{"compound": "CdPdF₆", "space_group": "R3̄", "system": "point defect V_F", "method": "DD-RSH-CAM", "charge-state transition level (0/-) referenced to the VBM [eV]": 5.48, "charge-state transition level (0/-) under the CBM [eV]": 1.79}
{"compound": "kesterite Cu₂MgSnSe₄", "system": "point defect Cr_Sn", "method": "hybrid DFT (HSE06)", "charge-state transition level (0/-) referenced to the VBM [eV]": 0.51, "charge-state transition level (0/-) under the CBM [eV]": 0.46}
{"compound": "rhombohedral perovskite LaAlO₃", "system": "Ca_La-Mg_Al", "method": "PBE0", "remark": "the host may rearrange around Ca_La–Mg_Al(+2); the host may rearrange around Ca_La–Mg_Al(+1); a level of Ca_La–Mg_Al may be missing", "charge-state transition level (2+/+) referenced to the VBM [eV]": 0.54}
{"compound": "Mg2Ti3O8", "space_group": "P63mc", "system": "interstitial O", "method": "hybrid DFT (HSE06)", "charge-state transition level (4+/3+) referenced to the VBM [eV]": 1.14, "charge-state transition level (4+/3+) under the CBM [eV]": 3.25}
{"compound": "ZrO2", "space_group": "Pca21", "system": "B on Zr's site", "method": "r²SCAN with HSE06 band edges", "charge-state transition level (3+/2+) referenced to the VBM [eV]": 0.52, "charge-state transition level (3+/2+) under the CBM [eV]": 4.97}
{"compound": "α-quartz GeO₂", "space_group": "P3₁21", "system": "F_O-Hᵢ", "method": "PBE0", "charge-state transition level (2+/0) referenced to the VBM [eV]": 3.85}
{"compound": "Ga4Sb3As", "space_group": "I-42m", "system": "As on Ga's site", "method": "hybrid DFT (HSE06)", "remark": "further charges may be stable", "charge-state transition level (2+/+) referenced to the VBM [eV]": 0.15, "charge-state transition level (2+/+) under the CBM [eV]": 0.72, "charge-state transition level (+/0) referenced to the VBM [eV]": 0.50, "charge-state transition level (+/0) under the CBM [eV]": 0.37}
{"compound": "Sb₂Se₃", "space_group": "C2/m", "system": "point defect V_Se, atomic position 4i: 0.12, 0, 0.96", "method": "DD-RSH-CAM", "remark": "further charges may be stable", "charge-state transition level (2+/0) referenced to the VBM [eV]": 0.54, "charge-state transition level (2+/0) under the CBM [eV]": 0.19}
{"compound": "zinc-blende Ge₀.₅Si₀.₅", "space_group": "F4̄3m", "system": "point defect Er_Si", "method": "hybrid DFT (HSE06)", "remark": "4f levels left out", "charge-state transition level (+/0) referenced to the VBM [eV]": 0.20, "charge-state transition level (+/0) under the CBM [eV]": 0.90, "charge-state transition level (0/-) referenced to the VBM [eV]": 0.41, "charge-state transition level (0/-) under the CBM [eV]": 0.69}
{"compound": "B-Ta₂O₅", "system": "point defect Mg_Ta", "method": "hybrid DFT (HSE06)", "charge-state transition level (2+/+) referenced to the VBM [eV]": 0.92, "charge-state transition level (2+/+) under the CBM [eV]": 3.79, "charge-state transition level (+/0) referenced to the VBM [eV]": 1.38, "charge-state transition level (+/0) under the CBM [eV]": 3.32, "charge-state transition level (2-/3-) referenced to the VBM [eV]": 1.57, "charge-state transition level (2-/3-) under the CBM [eV]": 3.14}
{"compound": "ZnPt3O6", "space_group": "Cmmm", "system": "F on O's site, site 4j at 0 0.15 0.5", "method": "r²SCAN with HSE06 band edges", "remark": "further charges may be stable", "charge-state transition level (0/-) referenced to the VBM [eV]": 0.79, "charge-state transition level (0/-) under the CBM [eV]": 0.43}
{"compound": "CoPSe", "space_group": "Pbca", "system": "point defect F_Se", "method": "hybrid DFT (HSE06)", "remark": "further charges may be stable", "charge-state transition level (+/0) referenced to the VBM [eV]": 0.38, "charge-state transition level (+/0) under the CBM [eV]": 1.09}
{"compound": "chalcopyrite AgGaSe₂", "system": "point defect Gaᵢ", "method": "r²SCAN with HSE06 band edges", "remark": "further charges may be stable", "charge-state transition level (3+/+) referenced to the VBM [eV]": 0.40, "charge-state transition level (3+/+) under the CBM [eV]": 1.00}
{"compound": "alpha-Ga4GeO8", "space_group": "C2/m", "system": "Sb on Ge's site", "method": "DD-RSH-CAM", "remark": "further charges may be stable", "charge-state transition level (+/-) referenced to the VBM [eV]": 5.53, "charge-state transition level (+/-) under the CBM [eV]": 0.43}
{"compound": "Bi₂TeS₂", "space_group": "R3m", "system": "point defect V_Bi, Wyck. 3a, frac. coords. 0 0 0.21", "method": "hybrid DFT (HSE06)", "charge-state transition level (+/3-) referenced to the VBM [eV]": 0.62, "charge-state transition level (+/3-) under the CBM [eV]": 0.54}
{"compound": "beta-Si₃N₄", "system": "point defect Y_Si", "method": "r²SCAN with HSE06 band edges", "charge-state transition level (0/-) referenced to the VBM [eV]": 0.98, "charge-state transition level (0/-) under the CBM [eV]": 4.79}
{"compound": "a-HfO₂", "system": "point defect Rh_Hf, arithmetic mean over sites", "method": "hybrid DFT (HSE06)", "remark": "this method failed its lab check; a learned potential made the glass", "charge-state transition level (0/-) referenced to the VBM [eV]": 1.89, "charge-state transition level (0/-) under the CBM [eV]": 3.77, "charge-state transition level (-/2-) referenced to the VBM [eV]": 3.24, "charge-state transition level (-/2-) under the CBM [eV]": 2.41}
{"compound": "ordered In₀.₅Al₀.₅Sb", "space_group": "P4̄m2", "system": "point defect V_In", "method": "hybrid DFT (HSE06)", "charge-state transition level (3+/+) referenced to the VBM [eV]": 0.19, "charge-state transition level (3+/+) under the CBM [eV]": 1.07}
{"compound": "SnMgCu2Te4", "space_group": "I-4, no. 82", "system": "Nd atom occupying a Cu lattice site, site 2c at 0 0.5 0.25", "method": "hybrid DFT (HSE06)", "remark": "further charges may be stable; 4f levels left out", "charge-state transition level (2+/0) referenced to the VBM [eV]": 0.35, "charge-state transition level (2+/0) under the CBM [eV]": 0.36}
{"compound": "AgCuZnSnTe₄", "space_group": "I4̄", "system": "point defect V_Sn", "method": "hybrid DFT (HSE06)", "remark": "further charges may be stable", "charge-state transition level (2+/+) referenced to the VBM [eV]": 0.07, "charge-state transition level (2+/+) under the CBM [eV]": 0.37}
{"compound": "Cu₂BeSiTe₄", "space_group": "I4̄2m", "system": "point defect Hᵢ", "method": "hybrid DFT (HSE06)", "remark": "further charges may be stable", "charge-state transition level (+/-) referenced to the VBM [eV]": 0.12, "charge-state transition level (+/-) under the CBM [eV]": 0.70}
{"compound": "BaY2Si2O7F2", "space_group": "P-1", "system": "V on Y's site, site 2i at 0.17 0.2 0.62", "method": "r²SCAN with HSE06 band edges", "charge-state transition level (2+/+) referenced to the VBM [eV]": 1.24, "charge-state transition level (2+/+) under the CBM [eV]": 5.69, "charge-state transition level (+/0) referenced to the VBM [eV]": 2.33, "charge-state transition level (+/0) under the CBM [eV]": 4.59, "charge-state transition level (0/-) referenced to the VBM [eV]": 4.12, "charge-state transition level (0/-) under the CBM [eV]": 2.81}
{"compound": "BeCN₂", "space_group": "I4̄2d", "system": "point defect P_N", "method": "r²SCAN with HSE06 band edges", "charge-state transition level (4+/2+) referenced to the VBM [eV]": 0.51}
{"compound": "BeGeAs2", "space_group": "I-42d", "system": "interstitial H", "method": "DD-RSH-CAM", "charge-state transition level (+/-) referenced to the VBM [eV]": 0.94, "charge-state transition level (+/-) under the CBM [eV]": 0.35}
{"compound": "Y₂Mo₃O₁₂", "space_group": "P4̄2₁m", "system": "point defect C_O, atomic position 4e: 0.37, 0.87, 0.69", "method": "r²SCAN with HSE06 band edges", "remark": "further charges may be stable", "charge-state transition level (4+/3+) referenced to the VBM [eV]": 1.05, "charge-state transition level (4+/3+) under the CBM [eV]": 3.97}
{"compound": "BeGeP₂", "space_group": "I4̄2d", "system": "point defect V_P", "method": "hybrid DFT (HSE06)", "charge-state transition level (+/0) referenced to the VBM [eV]": 0.56, "charge-state transition level (+/0) under the CBM [eV]": 1.06, "charge-state transition level (0/-) referenced to the VBM [eV]": 1.08, "charge-state transition level (0/-) under the CBM [eV]": 0.54}
{"compound": "Ho₂Si₄CN₆", "space_group": "P2₁/c", "system": "Ho-site vanadium, atomic position 4e: 0.16, 0.09, 0.42", "method": "DD-RSH-CAM", "remark": "4f levels left out", "charge-state transition level (+/0) referenced to the VBM [eV]": 0.61}
{"compound": "Ca₂CuZn₂P₃", "space_group": "P6₃/mmc", "system": "point defect V_Cu", "method": "DD-RSH-CAM", "charge-state transition level (0/-) referenced to the VBM [eV]": 0.03, "charge-state transition level (0/-) under the CBM [eV]": 0.91}
{"compound": "Li₂MgSi", "space_group": "P4̄3m", "system": "point defect Hᵢ", "method": "hybrid DFT (HSE06)", "charge-state transition level (+/-) referenced to the VBM [eV]": 0.12, "charge-state transition level (+/-) under the CBM [eV]": 0.38}
{"compound": "perovskite BaSnO₃", "system": "point defect K_Ba", "method": "DD-RSH-CAM", "remark": "further charges may be stable", "charge-state transition level (+/0) referenced to the VBM [eV]": 1.21, "charge-state transition level (+/0) under the CBM [eV]": 2.49}
{"compound": "SrAgP", "space_group": "P6₃/mmc", "system": "point defect Hᵢ", "method": "hybrid DFT (HSE06)", "remark": "further charges may be stable", "charge-state transition level (+/-) referenced to the VBM [eV]": 0.04, "charge-state transition level (+/-) under the CBM [eV]": 0.85}
{"compound": "Zn₃In₂Se₆", "space_group": "R3", "system": "point defect Inᵢ", "method": "r²SCAN+rVV10 with HSE06 band edges", "remark": "further charges may be stable", "charge-state transition level (3+/+) referenced to the VBM [eV]": 1.45, "charge-state transition level (3+/+) under the CBM [eV]": 0.44}